Calculated properties

formula & symmetry & case & theory & remark & result \\
\hline
Y2MnS4 & Cmc21 & - & PBEsol+DMFT & not the ground state & highest long-lived on-site d-electron moment in the paramagnetic (PM) phase 4.784 μ_B; maximum instantaneous local moment of a d shell 4.806 μ_B \\
VCo$_{6}$Ge & No. 123 & silicon incorporated on the germanium sublattice (Si$_{\mathrm{Ge}}$), 1/4 substitution & PBEsol+DMFT & - & highest long-lived on-site d-electron moment in the paramagnetic (PM) phase 0.825 μ_B; maximum instantaneous local moment of a d shell 1.876 μ_B \\
W$_{2}$Ir$_{3}$Co$_{3}$ & No. 187 & neutral tungsten-site vacancy (V$_{\mathrm{W}}$) (site 1 of 2), 24 atoms per supercell & PBEsol+DMFT & - & highest long-lived on-site d-electron moment in the paramagnetic (PM) phase 0.346 μ_B; maximum instantaneous local moment of a d shell 1.527 μ_B \\
TiCoSi & Pnma & - & PBEsol+DMFT & - & highest long-lived on-site d-electron moment in the paramagnetic (PM) phase 0.147 μ_B; maximum instantaneous local moment of a d shell 1.615 μ_B; quasiparticle mass enhancement 1.249 \\
TiAg$_{2}$Al & No. 123 & - & PBEsol+DMFT & - & highest long-lived on-site d-electron moment in the paramagnetic (PM) phase 0.629 μ_B; maximum instantaneous local moment of a d shell 1.766 μ_B; quasiparticle mass enhancement 1.555 \\
CaNi4O8 & R-3m & Sb substituting for Ni (site 2 of 2), 1 in 8 & PBEsol+DMFT & - & highest long-lived on-site d-electron moment in the paramagnetic (PM) phase 1.809 μ_B; maximum instantaneous local moment of a d shell 1.863 μ_B \\
CaCoAsO$_{4}$F & No. 15 & - & PBEsol+DMFT & - & highest long-lived on-site d-electron moment in the paramagnetic (PM) phase 2.887 μ_B; maximum instantaneous local moment of a d shell 2.907 μ_B \\
Tl$_{2}$MnSnTe$_{4}$ & No. 121 & neutral tin-site vacancy (V$_{\mathrm{Sn}}$), 32 atoms per supercell & PBEsol+DMFT & not the ground state & highest long-lived on-site d-electron moment in the paramagnetic (PM) phase 4.764 μ_B; maximum instantaneous local moment of a d shell 4.791 μ_B \\
RhPd4Ni4 & I4/mmm & - & PBEsol+DMFT & - & highest long-lived on-site d-electron moment in the paramagnetic (PM) phase 0.456 μ_B; maximum instantaneous local moment of a d shell 1.270 μ_B; quasiparticle mass enhancement 1.986 \\
NbFeSe$_{2}$ & No. 14 & 2D sheet, number of layers: 2 & PBEsol+DMFT & - & highest long-lived on-site d-electron moment in the paramagnetic (PM) phase 1.672 μ_B; maximum instantaneous local moment of a d shell 2.294 μ_B; quasiparticle mass enhancement 3.206 \\
FeCr2S4 & C2/m & (001) surface, 5.1 Å film & PBEsol+DMFT & - & highest long-lived on-site d-electron moment in the paramagnetic (PM) phase 0.479 μ_B; maximum instantaneous local moment of a d shell 1.931 μ_B; quasiparticle mass enhancement 1.379 \\
skutterudite BaFe$_{4}$Sb$_{12}$ & - & zinc incorporated on the iron sublattice (Zn$_{\mathrm{Fe}}$), 1/8 substitution & PBEsol+DMFT & - & highest long-lived on-site d-electron moment in the paramagnetic (PM) phase 0.197 μ_B; maximum instantaneous local moment of a d shell 1.658 μ_B \\
B1 HfN & - & manganese incorporated on the hafnium sublattice (Mn$_{\mathrm{Hf}}$), 3.7% Mn doping & PBEsol+DMFT & - & highest long-lived on-site d-electron moment in the paramagnetic (PM) phase 4.546 μ_B; maximum instantaneous local moment of a d shell 4.600 μ_B \\
Tl$_{2}$MnSnCl$_{6}$ & No. 148 & (11$\bar{2}$0) face, 11.1 Å thick & PBEsol+DMFT & not the ground state & highest long-lived on-site d-electron moment in the paramagnetic (PM) phase 4.831 μ_B; maximum instantaneous local moment of a d shell 4.848 μ_B \\
Ti4S6TeSe & Cm & - & PBEsol+DMFT & - & highest long-lived on-site d-electron moment in the paramagnetic (PM) phase 0.066 μ_B; maximum instantaneous local moment of a d shell 1.476 μ_B; quasiparticle mass enhancement 1.094 \\
inverse Heusler Mn$_{2}$CoSb & - & (110) face, 4.2 Å thick & PBEsol+DMFT & - & highest long-lived on-site d-electron moment in the paramagnetic (PM) phase 3.843 μ_B; maximum instantaneous local moment of a d shell 3.936 μ_B \\
CoGa$_{2}$S$_{4}$ & No. 82 & - & PBEsol+DMFT & - & highest long-lived on-site d-electron moment in the paramagnetic (PM) phase 2.777 μ_B; maximum instantaneous local moment of a d shell 2.828 μ_B \\
awaruite (Ni$_{3}$Fe) & - & - & PBEsol+DMFT & - & highest long-lived on-site d-electron moment in the paramagnetic (PM) phase 2.526 μ_B; maximum instantaneous local moment of a d shell 2.748 μ_B \\
Ti3CrN4 & Pmmm & Mn substituting for Ti (site 2 of 2), 1 in 12 & PBEsol+DMFT & - & highest long-lived on-site d-electron moment in the paramagnetic (PM) phase 4.322 μ_B; maximum instantaneous local moment of a d shell 4.410 μ_B \\
CoS$_{2}$Cl$_{2}$ & No. 12 & - & PBEsol+DMFT & - & highest long-lived on-site d-electron moment in the paramagnetic (PM) phase 0.024 μ_B; maximum instantaneous local moment of a d shell 1.255 μ_B \\
NbWB & No. 63 & - & PBEsol+DMFT & - & highest long-lived on-site d-electron moment in the paramagnetic (PM) phase 0.000 μ_B; maximum instantaneous local moment of a d shell 1.682 μ_B; quasiparticle mass enhancement 1.034 \\
Sc$_{2}$Fe$_{3}$Si & No. 194 & - & PBEsol+DMFT & - & highest long-lived on-site d-electron moment in the paramagnetic (PM) phase 0.934 μ_B; maximum instantaneous local moment of a d shell 1.954 μ_B; quasiparticle mass enhancement 2.331 \\
Ti$_{10}$Si$_{7}$ & No. 162 & - & PBEsol+DMFT & - & highest long-lived on-site d-electron moment in the paramagnetic (PM) phase 0.163 μ_B; maximum instantaneous local moment of a d shell 1.645 μ_B \\
Mn$_{4}$GeS$_{8}$ & No. 216 & (001) face, 9.3 Å thick & PBEsol+DMFT & - & highest long-lived on-site d-electron moment in the paramagnetic (PM) phase 3.725 μ_B; maximum instantaneous local moment of a d shell 3.872 μ_B \\
HfVS2Te2 & P2/m & Sb substituting for Te, 1 in 8 & PBEsol+DMFT & - & highest long-lived on-site d-electron moment in the paramagnetic (PM) phase 1.576 μ_B; maximum instantaneous local moment of a d shell 2.239 μ_B \\
FeNi$_{2}$ & No. 189 & - & PBEsol+DMFT & - & highest long-lived on-site d-electron moment in the paramagnetic (PM) phase 2.302 μ_B; maximum instantaneous local moment of a d shell 2.616 μ_B \\
TiPt$_{5}$P & No. 123 & chlorine incorporated on the phosphorus sublattice (Cl$_{\mathrm{P}}$), 1/4 substitution & PBEsol+DMFT & - & highest long-lived on-site d-electron moment in the paramagnetic (PM) phase 0.098 μ_B; maximum instantaneous local moment of a d shell 1.556 μ_B \\
ScRh2Pt & P4/mmm & - & PBEsol+DMFT & - & highest long-lived on-site d-electron moment in the paramagnetic (PM) phase 0.091 μ_B; maximum instantaneous local moment of a d shell 1.232 μ_B \\
Mn$_{2}$Sn$_{3}$O$_{8}$ & No. 12 & nitrogen incorporated on the oxygen sublattice (N$_{\mathrm{O}}$) (next to 3 Sn), 1/16 substitution & PBEsol+DMFT & - & highest long-lived on-site d-electron moment in the paramagnetic (PM) phase 4.855 μ_B; maximum instantaneous local moment of a d shell 4.870 μ_B \\
CaMnF$_{6}$ & No. 149 & strontium incorporated on the calcium sublattice (Sr$_{\mathrm{Ca}}$), 1/6 substitution & PBEsol+DMFT & - & highest long-lived on-site d-electron moment in the paramagnetic (PM) phase 2.945 μ_B; maximum instantaneous local moment of a d shell 3.096 μ_B \\
TaMnCo$_{2}$ & No. 225 & vanadium incorporated on the manganese sublattice, 1/8 substitution & PBEsol+DMFT & - & highest long-lived on-site d-electron moment in the paramagnetic (PM) phase 3.590 μ_B; maximum instantaneous local moment of a d shell 3.744 μ_B \\
3R-MoTe$_{2}$ & No. 160 & - & PBEsol+DMFT & - & highest long-lived on-site d-electron moment in the paramagnetic (PM) phase 0.065 μ_B; maximum instantaneous local moment of a d shell 1.787 μ_B \\